{"compound": "AsGaMo", "space_group": "I4mm, no. 107", "method": "LDA", "cell volume per atom [Å3/atom]": 15}
{"compound": "C₄NbTiW₂", "space_group": "Pmm2, no. 25", "system": "10 GPa", "method": "LDA", "density of states within about 0.2 eV of the Fermi energy [states/eV per atom]": 0.635}